{"compound": "Na₂GeTeS₄", "space_group": "I-4", "method": "DFT (r2SCAN)", "average partial charge on sodium by Bader partitioning [e]": 0.86, "average partial charge on germanium by Bader partitioning [e]": 1.40, "average partial charge on tellurium by Bader partitioning [e]": 0.58, "average partial charge on sulfur by Bader partitioning [e]": -0.92}
{"compound": "ScNbGaC", "space_group": "P-6m2", "method": "DFT (r2SCAN)", "average partial charge on scandium by Bader partitioning [e]": 1.57, "average partial charge on niobium by Bader partitioning [e]": 1.35, "average partial charge on gallium by Bader partitioning [e]": -0.91, "average partial charge on carbon by Bader partitioning [e]": -2.00}
{"compound": "YSc2ZrN4", "space_group": "R3m", "method": "DFT (r2SCAN)", "average partial charge on yttrium by Bader partitioning [e]": 1.85, "average partial charge on scandium by Bader partitioning [e]": 1.86, "average partial charge on zirconium by Bader partitioning [e]": 2.13, "average partial charge on nitrogen by Bader partitioning [e]": -1.93}
{"compound": "Tl₂PbHfSe₄", "space_group": "C2/c", "method": "r2SCAN+rVV10", "average partial charge on thallium by Bader partitioning [e]": 0.56, "average partial charge on lead by Bader partitioning [e]": 0.96, "average partial charge on hafnium by Bader partitioning [e]": 2.09, "average partial charge on selenium by Bader partitioning [e]": -1.04}
{"compound": "Mg₄Pd₅Cu", "space_group": "P4/mmm", "method": "DFT (r2SCAN)", "average partial charge on magnesium by Bader partitioning [e]": 1.59, "average partial charge on palladium by Bader partitioning [e]": -1.29, "average partial charge on copper by Bader partitioning [e]": 0.11}
{"compound": "Ag₂PbMgF₆", "space_group": "P2₁/c", "method": "DFT (r2SCAN)", "average partial charge on silver by Bader partitioning [e]": 0.77, "average partial charge on lead by Bader partitioning [e]": 1.60, "average partial charge on magnesium by Bader partitioning [e]": 1.79, "average partial charge on fluorine by Bader partitioning [e]": -0.82}
{"compound": "Y₂FeGa", "space_group": "P4/mmm", "method": "DFT (r2SCAN)", "average partial charge on yttrium by Bader partitioning [e]": 1.44, "average partial charge on iron by Bader partitioning [e]": -1.40, "average partial charge on gallium by Bader partitioning [e]": -1.47}
{"compound": "C₁₆H₁₃Cl₂P", "space_group": "P-1", "method": "r2SCAN+rVV10", "average partial charge on carbon by Bader partitioning [e]": -0.07, "average partial charge on hydrogen by Bader partitioning [e]": 0.05, "average partial charge on phosphorus by Bader partitioning [e]": 1.59, "average partial charge on chlorine by Bader partitioning [e]": -0.57}
{"compound": "C16H18NPS2", "space_group": "P-1", "method": "r2SCAN+rVV10", "average partial charge on carbon by Bader partitioning [e]": -0.10, "average partial charge on hydrogen by Bader partitioning [e]": 0.07, "average partial charge on phosphorus by Bader partitioning [e]": 2.55, "average partial charge on nitrogen by Bader partitioning [e]": -1.28, "average partial charge on sulfur by Bader partitioning [e]": -0.47}
{"compound": "C₅H₈N₂O₅", "space_group": "P-1", "method": "r2SCAN+rVV10", "average partial charge on carbon by Bader partitioning [e]": 1.16, "average partial charge on hydrogen by Bader partitioning [e]": 0.39, "average partial charge on oxygen by Bader partitioning [e]": -1.25, "average partial charge on nitrogen by Bader partitioning [e]": -1.31}
{"compound": "Rh₂Ga₃", "space_group": "I4/mmm", "method": "DFT (r2SCAN)", "average partial charge on rhodium by Bader partitioning [e]": -0.70, "average partial charge on gallium by Bader partitioning [e]": 0.47}
{"compound": "Au₇Zn₂Al", "space_group": "C2/c", "method": "DFT (r2SCAN)", "average partial charge on gold by Bader partitioning [e]": -0.48, "average partial charge on zinc by Bader partitioning [e]": 0.67, "average partial charge on aluminum by Bader partitioning [e]": 2.01}
{"compound": "NdAgAs2", "space_group": "P4/nmm", "method": "DFT (r2SCAN)", "average partial charge on neodymium by Bader partitioning [e]": 1.64, "average partial charge on silver by Bader partitioning [e]": 0.02, "average partial charge on arsenic by Bader partitioning [e]": -0.83}
{"compound": "GeI2", "space_group": "R-3m", "method": "r2SCAN+rVV10", "average partial charge on germanium by Bader partitioning [e]": 0.75, "average partial charge on iodine by Bader partitioning [e]": -0.37}
{"compound": "Sr4MnN4", "space_group": "P-1", "method": "DFT (r2SCAN)", "average partial charge on strontium by Bader partitioning [e]": 1.33, "average partial charge on manganese by Bader partitioning [e]": 1.53, "average partial charge on nitrogen by Bader partitioning [e]": -1.65}
{"compound": "Ti₉ZnBi₂", "space_group": "P4/mmm", "method": "DFT (r2SCAN)", "average partial charge on titanium by Bader partitioning [e]": 0.53, "average partial charge on zinc by Bader partitioning [e]": -1.57, "average partial charge on bismuth by Bader partitioning [e]": -1.62}
{"compound": "Ni3Rh3Ga", "space_group": "R-3", "method": "DFT (r2SCAN)", "average partial charge on nickel by Bader partitioning [e]": 0.10, "average partial charge on rhodium by Bader partitioning [e]": -0.28, "average partial charge on gallium by Bader partitioning [e]": 0.55}
{"compound": "TiIrZn₂", "space_group": "P2₁/m", "method": "DFT (r2SCAN)", "average partial charge on titanium by Bader partitioning [e]": 1.48, "average partial charge on iridium by Bader partitioning [e]": -1.52, "average partial charge on zinc by Bader partitioning [e]": 0.02}
{"compound": "Ca3Zn3Ga8", "space_group": "Immm", "method": "DFT (r2SCAN)", "average partial charge on calcium by Bader partitioning [e]": 1.34, "average partial charge on zinc by Bader partitioning [e]": -0.14, "average partial charge on gallium by Bader partitioning [e]": -0.45}
{"compound": "KBaGaF6", "space_group": "P312", "method": "DFT (r2SCAN)", "average partial charge on potassium by Bader partitioning [e]": 0.89, "average partial charge on barium by Bader partitioning [e]": 1.76, "average partial charge on gallium by Bader partitioning [e]": 2.19, "average partial charge on fluorine by Bader partitioning [e]": -0.81}
{"compound": "Pd₄Zn", "space_group": "R-3m", "method": "DFT (r2SCAN)", "average partial charge on palladium by Bader partitioning [e]": -0.12, "average partial charge on zinc by Bader partitioning [e]": 0.47}
{"compound": "MgPd₂Ga₂", "space_group": "P4/mbm", "method": "DFT (r2SCAN)", "average partial charge on magnesium by Bader partitioning [e]": 1.58, "average partial charge on palladium by Bader partitioning [e]": -0.99, "average partial charge on gallium by Bader partitioning [e]": 0.20}
{"compound": "Ba4Ga3Si20", "space_group": "Pm-3n", "method": "DFT (r2SCAN)", "average partial charge on barium by Bader partitioning [e]": 1.30, "average partial charge on gallium by Bader partitioning [e]": 0.07, "average partial charge on silicon by Bader partitioning [e]": -0.27}
{"compound": "TaCrGe", "space_group": "Pnma", "method": "DFT (r2SCAN)", "average partial charge on tantalum by Bader partitioning [e]": 0.96, "average partial charge on chromium by Bader partitioning [e]": 0.45, "average partial charge on germanium by Bader partitioning [e]": -1.41}